Computed values

Crystal & Case & Theory & Remark & Change in n-type Schottky barrier height (doped − undoped) [eV] \\
\hline
Mg in place of Ga at the interface of Al(001) on GaAs(001), ending in As & 1.56×10¹⁴ per cm² & HSE06 & an idealized interface; the same calculation in r2SCAN failed its lab check on Si and Ge & 0.55 \\